Calculated properties

compound & symmetry & case & theory & remark & result \\
\hline
ordered Cs1.5Rb0.5KBi & P3m1 & neutral bismuth vacancy (next to 5 Cs, 3 K and 3 Rb), supercell size: 32 atoms & DFT-PBEsol & - & electronic density of states near the Fermi level (within about 0.4 eV) 0.411 states/eV per atom \\
FrNa2AsS4 (100) surface & I-42m & 7.2 Å thick layer & r2SCAN+D3(BJ) & - & computed direct band gap 2.662 eV \\
Ir2Ni & I4/mmm & (001) surface, 10.8 Å film & SevenNet-l3i5 (machine-learned potential) & - & specific surface energy 2.85 J m⁻² \\
Cs2SiH6 (110) surface & Fm-3m & 11.8 Å thick layer & SCAN & doubtful: it includes the strain energy of another functional's geometry & specific surface energy 0.21 J m⁻² \\